Crystal	System	Theory	Remark	Segregation energy from a substitutional site in bulk Rh (negative if bound) [eV]
Mn at the fcc Rh Σ9 (114)[1-10] symmetric tilt GB	Rh-site substitution at the site of greatest compression, GB area per solute 1.23 nm²	r2SCAN meta-GGA	this method missed its lab check	-0.01